Calculated properties

compound  symmetry  case  functional  remark  E_surf [J/m^2]
(001) BaHfSe₃ surface  Cmcm  7.8 Å film  r²SCAN+SOC  doubtful: it includes the strain energy of another functional's geometry  0.45
(101) TiW₂ surface  I4/mmm  11.9 Å film  rev-vdW-DF2  doubtful: it includes the strain energy of another functional's geometry  3.33
hafnon (hafnium(IV) silicate)  -  (110) facet, 9.3 Å film  MACE-MPA-0 (machine-learned potential)  -  1.22
(001) YNbSi surface  P4/nmm  15.4 Å film  SCAN+rVV10  doubtful: it includes the strain energy of another functional's geometry  1.04
(110) chalcopyrite copper gallium ditelluride surface  I-42d  6.4 Å film  DFT (LDA)  doubtful: it includes the strain energy of another functional's geometry  0.54
W2Cr  I4/mmm  (110) surface, 10.8 Å film  SevenNet-0 (machine-learned potential)  -  3.20
Zr2N2O  I4/mmm  (100) surface, 10.0 Å film  HISS  doubtful: it includes the strain energy of another functional's geometry  1.20
(100) SrRhBi surface  P2₁/m  10.9 Å film  WC  doubtful: it includes the strain energy of another functional's geometry  0.58
HfTi2Al4  I4/mmm  (101) surface, 12.4 Å film  PET-OMAD-S (machine-learned potential)  -  1.79
FeAs4  C2/m  (001) surface, 9.3 Å film  DFT-r2SCAN  doubtful: it includes the strain energy of another functional's geometry  1.34
(100) AcZnPO surface  P4/nmm  14.3 Å film  DFT-HSE06  -  0.89
TiNbCAs  P-3m1  (11-20) surface, 6.5 Å film  PET-MAD-S 1.6 (machine-learned potential)  -  2.38